At the r²SCAN level, rock-salt titanium nitride [#225] shows a ν (Hill average) of 0.226, an aggregate compressional wave velocity VP of 10.19 km/s, a vt (polycrystal) of 6.068 km/s and a Debye temperature derived from elastic moduli of 943.5 K. Experiment gives it a Poisson's ratio of 0.25, a longitudinal speed of sound of 9.4 km/s (Brillouin scattering), a transverse speed of sound of 5.72 km/s (Brillouin scattering) and a Debye temperature of 636 K (B1, calorimetric, computed per mole of metal atoms only, low-temperature specific heat).
At the GGA-PBEsol level, Ba2SrIn3Sn3H3 [R3] shows a ΔEf of -0.48 eV per atom.
At the GGA-PBEsol level, the (100) surface of Cd4SnSe5 [I4/mmm] (4.0 Å film) shows a surface formation energy of 0.34 J m-2.
According to AM05, AlCu3Ca2Ge4 [#115] has a density of states N(E) averaged over approximately EF ± 0.4 eV of 0.272 states/eV per atom.
At the HSE12s level, the (110) surface of MgYAu2 [P4/mmm] (7.2 Å film) shows a calculated band-gap energy of 0.00 eV.
According to r²SCAN-L, SnSi3C [#44] (remark: doubtful: it includes the strain energy of another functional's geometry) has a ΔEf of 0.36 eV per atom.
At the SCAN+rVV10 level, the (010) surface of Ba3CaMg [Cmcm] (12.1 Å film) (remark: doubtful: it includes the strain energy of another functional's geometry) shows a surface formation energy of 0.35 J m-2.
According to PBEsol+SOC, CeSF (cerium fluorosulfide) [#129] has a density of states N(E) averaged over approximately EF ± 0.2 eV of 2.271 states/eV per atom, a largest local spin magnetic moment μ_spin of 0.810 Bohr magnetons and a largest single-atom μ_orb (magnitude) of 0.922 Bohr magnetons.
According to TM, the (100) surface of Hf2Ni [I4/mcm] (9.5 Å film) (remark: doubtful: it includes the strain energy of another functional's geometry) has a surface formation energy of 2.58 J m-2.
At the LDA level, the (001) surface of Tl2ZrBr6 [C2/m] (12.2 Å film) shows a valence band maximum below the vacuum level of 6.56 eV.
At the optB88-vdW level, Al substituting for Si in TiNb2Si2 [P4/mbm] (1 in 12) shows a density of states N(E) averaged over approximately EF ± 0.4 eV of 0.374 states/eV per atom.
According to HSE, CuTiGe [I4/mmm] (remark: doubtful: it includes the strain energy of another functional's geometry) has a ΔEf of -0.49 eV per atom.
At the rMS-RPBEl level, the (001) surface plane of CuTa2O6 (copper(II) tantalate) [#2] (17.8 Å thick film) (remark: not the ground state) shows a magnetic moment of 0.11 μB/atom.
At the GGA-PBEsol level, a (001) film of Y4Ga2N (about 15 Å thick (on the ordered crystal's own axes), with In for the outermost Y) (remark: doubtful) shows a density of states N(E) averaged over approximately EF ± 0.2 eV of 0.373 states/eV per atom.
According to r²SCAN+D3(BJ), a vanadium atom occupying a zirconium lattice site in Pt2ZrSe6 [#164] (1 out of 4) has an a of 3.727 angstrom, a c-axis lattice parameter of 16.37 angstrom, a mean dopant–neighbour distance over the 6 closest atoms of 2.585 angstrom and an atomic volume change ΔΩ/Ω0 of -2.672 %.
According to MS0, Te substituting for Nb in tetragonal YNbO4 [I41/a] (1 in 10) (remark: doubtful: it includes the strain energy of another functional's geometry) has a ΔE_sub of 7.48 eV.